1. FrKSb3 in Fmmm: r2SCAN+rVV10 ε1 at 633 nm 7.2, optical dielectric constant (imaginary part, 633 nm) 3.5
2. Sc6Mg2CO in Fm-3m: DFT (r2SCAN) ε1 at 633 nm 5.2, optical dielectric constant (imaginary part, 633 nm) 16